Simulation summary

r2SCAN gives V2C in P-3m1 a plasma energy of 2.7 eV, a root mean square Fermi speed of 0.31 ×10⁶ m/s, a states of both spins at Fermi level of 0.32 per eV per atom, an electron phonon coupling lambda of 0.18, a transport electron phonon coupling of 0.18 and a phonon energy below which half of the transport coupling lies of 32 meV.

PBEsol predicts that Co₂Pt₃ in I4/mmm, tetragonal has a plasma energy (carriers by spin, majority) of 5.3 eV, a states at Fermi level (carriers by spin, majority) of 0.19 per eV per atom, an electron phonon coupling lambda (carriers by spin, majority) of 0.13, a transport electron phonon coupling (carriers by spin, majority) of 0.12, a plasma energy (carriers by spin, minority) of 4.1 eV and a states at Fermi level (carriers by spin, minority) of 0.70 per eV per atom.

PBEsol gives AgCr₂Te₄ in Fd3̄m, cubic a plasma energy (carriers by spin, majority) of 1.7 eV, a states at Fermi level (carriers by spin, majority) of 0.30 per eV per atom, an electron phonon coupling lambda (carriers by spin, majority) of 0.62, a transport electron phonon coupling (carriers by spin, majority) of 0.62, a plasma energy (carriers by spin, minority) of 1.7 eV and a states at Fermi level (carriers by spin, minority) of 0.11 per eV per atom.

PBEsol with spin–orbit coupling predicts that YRu₄Sn₆ in I4̄2m, tetragonal has a plasma energy of 1.5 eV, a root mean square Fermi speed of 0.17 ×10⁶ m/s, a states of both spins at Fermi level of 0.63 per eV per atom, an electron phonon coupling lambda of 0.41, a transport electron phonon coupling of 0.43 and a phonon energy below which half of the transport coupling lies of 13 meV.

r2SCAN gives LaIrAs in I4₁md, tetragonal a plasma energy of 3.1 eV, a root mean square Fermi speed of 0.40 ×10⁶ m/s, a coupling weighted logarithmic mean phonon energy of 9.7 meV, a coupling weighted root mean square phonon energy of 12 meV, a lambda times mean square phonon energy of 120 meV² and a phonon energy below which half of lambda lies of 9.5 meV.

r2SCAN predicts that TbNiGe₃ in Cmmm, orthorhombic has a plasma energy (a) of 4.9 eV, a plasma energy (b) of 2.5 eV and a plasma energy (c) of 4.6 eV.

r2SCAN gives TaW₃ in Immm, orthorhombic a plasma energy of 6.6 eV, a root mean square Fermi speed of 0.91 ×10⁶ m/s, a coupling weighted logarithmic mean phonon energy of 18 meV, a coupling weighted root mean square phonon energy of 20 meV, a lambda times mean square phonon energy of 66 meV² and a phonon energy below which half of lambda lies of 20 meV.

r2SCAN gives YSn₂ in Cmcm, orthorhombic a plasma energy of 5.0 eV, a root mean square Fermi speed of 0.81 ×10⁶ m/s, a states of both spins at Fermi level of 0.39 per eV per atom, an electron phonon coupling lambda of 0.43, a transport electron phonon coupling of 0.45 and a phonon energy below which half of the transport coupling lies of 12 meV.